Simulation summary

compound & case & functional & remark & log10 of the reaction rate per free site in s⁻¹ from the gas phase at 1 Torr and 250 °C & log10 of the reaction rate per free site in s⁻¹ from the gas phase at 1 Torr and 600 °C & log10 of the forward rate constant (s⁻¹) at 25 °C, starting from the adsorbed reactant & log10 of the forward rate constant (s⁻¹) at 250 °C, starting from the adsorbed reactant & log10 of the forward rate constant (s⁻¹) at 600 °C, starting from the adsorbed reactant \\
\hline
a-SiO2 with a free-OH surface coverage of 1.4 groups/nm² & etch step (*O)3SiF + H2O(g) → (*O)2SiF(OH) + *OH (H2O breaking the Si-O back bond), at the Si that starts bonded to F at 1.58, O at 1.63, O at 1.63 and O at 1.65 Å, whose 1.65 Å bond breaks, 1.45 nm² cell & transition-state theory on HSE06-D3(BJ)//r2SCAN+rVV10 & r2SCAN+rVV10 missed its lab check on barriers; a higher saddle may lie on the way; one patch of a glass that a learned potential made; one site of one small amorphous model; the barrier may be largely the molecule's release from another site; the surface is metastable, as it has a lower form & -3.7 & -1.5 & -9.4 & 0.1 & 5.1 \\